crystal & case & method & remark & result \\
\hline
non-crystalline Ga-Zn oxide of metal composition Ga:Zn = 2:1 & Ga atom (bonded to 4 O; 3.64 Å from the defect) at interstitial H (charge -1; as a hydroxyl; nearest metals Ga at 2.2 Å, Ga at 2.2 Å, Zn at 2.4 Å, Ga at 2.9 Å and Ga at 3.1 Å) & LAK on r²SCAN geometries & such values missed their lab check; a learned potential made the glass; metals trap two of the electrons & C_Q (e²qQ/h) of ⁷¹Ga 20.1 MHz \\
am-InGaZnO4 & Ga atom (bonded to 4 O; 3.63 Å from the defect) at an O vacancy with one H 2.3 Å away (charge -1; as H on metal; the missing O was bonded to 1 In and 2 Ga; the metals nearest to the vacant site are Ga at 1.5 Å, Zn at 1.6 Å, Zn at 2.3 Å, Ga at 2.5 Å and Ga at 3.0 Å) & LAK on r²SCAN geometries & such values missed their lab check; a learned potential made the glass; metals trap two of the electrons, and in HSE06 such forms are almost never as stable as charge +1 & C_Q (e²qQ/h) of ⁷¹Ga 16.1 MHz \\
am-Ga2O3 & Ga atom (bonded to 4 O; 3.50 Å from the defect) at interstitial H (charge -1; as a hydroxyl; nearest metals Ga at 2.4 Å, Ga at 2.4 Å, Ga at 2.9 Å, Ga at 3.3 Å and Ga at 3.4 Å) & DFT (r2SCAN) & such values missed their lab check; a learned potential made the glass; metals trap two of the electrons; includes a lasting rearrangement of the glass & C_Q (e²qQ/h) of ⁷¹Ga -14.1 MHz; electric field gradient asymmetry parameter 0.60 \\
non-crystalline Ga-Zn oxide of metal composition Ga:Zn = 5:1 & Ga atom (bonded to 5 O at 1.91 to 1.98 Å), pristine structure from quench run 7 & DFT (r2SCAN) & such values missed their lab check; a learned potential made the glass & C_Q (e²qQ/h) of ⁷¹Ga 20.7 MHz; electric field gradient asymmetry parameter 0.31 \\
amorphous In-Ga oxide (In:Ga = 1:2) & Ga atom (bonded to 4 O; 3.11 Å from the defect) at interstitial H (charge +1; as a hydroxyl; nearest metals Ga at 2.4 Å, In at 2.6 Å, In at 2.7 Å, In at 2.9 Å and Ga at 3.1 Å) & HSE06 on r²SCAN geometries & such values missed their lab check; a learned potential made the glass & C_Q (e²qQ/h) of ⁷¹Ga -25.2 MHz \\
amorphous phase of In-Ga-Zn-O with 2:3:1 cation stoichiometry & Ga atom (bonded to 4 O; 2.69 Å from the defect) at interstitial H (charge -1; as H on metal; nearest metals Ga at 1.7 Å, Zn at 1.8 Å, Ga at 2.7 Å, Ga at 3.1 Å and In at 3.2 Å) & LAK on r²SCAN geometries & such values missed their lab check; a learned potential made the glass; usually not the lowest form at this charge & C_Q (e²qQ/h) of ⁷¹Ga -14.9 MHz \\
amorphous In-Ga oxide (In:Ga = 1:5) & Ga atom (bonded to 4 O; 2.87 Å from the defect) at interstitial H (charge -1; as H on metal; nearest metals Ga at 1.5 Å, Ga at 2.3 Å, Ga at 2.9 Å, Ga at 3.3 Å and In at 3.4 Å) & DFT (r2SCAN) & such values missed their lab check; a learned potential made the glass; usually not the lowest form at this charge & C_Q (e²qQ/h) of ⁷¹Ga -25.8 MHz; electric field gradient asymmetry parameter 0.64 \\
amorphous In-Ga-Zn oxide (In:Ga:Zn = 1:4:1) & Ga atom (bonded to 5 O at 1.88 to 2.04 Å), defect-free, quenched sample 3 & HSE06 on r²SCAN geometries & such values missed their lab check; a learned potential made the glass & C_Q (e²qQ/h) of ⁷¹Ga -14.6 MHz \\
non-crystalline In-Ga oxide of metal composition In:Ga = 3:1 & Ga atom (bonded to 5 O; 3.98 Å from the defect) at interstitial H (charge +1; as a hydroxyl; nearest metals In at 2.6 Å, In at 2.6 Å, In at 2.6 Å, In at 2.8 Å and In at 3.2 Å) & HSE06 on r²SCAN geometries & such values missed their lab check; a learned potential made the glass; includes a lasting rearrangement of the glass & C_Q (e²qQ/h) of ⁷¹Ga 22.3 MHz \\
non-crystalline In-Ga oxide of metal composition In:Ga = 1:1 & Ga atom (neighbours O at 1.82, 1.83, 1.88 and 1.90 Å; nearest metal Ga at 2.84 Å; 2.56 Å from the defect) at interstitial H (charge +1; as a hydroxyl; nearest metals Ga at 2.4 Å, Ga at 2.5 Å, Ga at 2.5 Å, Ga at 2.6 Å and In at 3.2 Å) & DFT (r2SCAN) & such values missed their lab check; a learned potential made the glass & C_Q (e²qQ/h) of ⁷¹Ga 18.4 MHz; electric field gradient asymmetry parameter 0.45 \\
non-crystalline Ga-Zn oxide of metal composition Ga:Zn = 1:1 & Ga atom (bonded to 4 O; 3.10 Å from the defect) at interstitial H (charge -1; as a hydroxyl; nearest metals Zn at 2.2 Å, Zn at 2.5 Å, Ga at 2.7 Å, Ga at 2.8 Å and Ga at 3.0 Å) & HSE06 on r²SCAN geometries & such values missed their lab check; a learned potential made the glass; metals trap two of the electrons & C_Q (e²qQ/h) of ⁷¹Ga 34.6 MHz \\